Simulation summary

Compound, Space group, Functional, Bulk modulus B0 [GPa]
triclinic ordered Pd5Se0.5S0.5, "P-1, #2", PET-OMat-S (machine-learned potential), 140
orthorhombic ordered ZrTe0.25Se0.75, "Pmm2, #25", PBEsol, 122
orthorhombic ZnBeS2, "Pmn2_1, #31", PET-OMat-S (machine-learned potential), 78
cubic PtAsN, "P2_13, #198", PET-OMAD-S (machine-learned potential), 201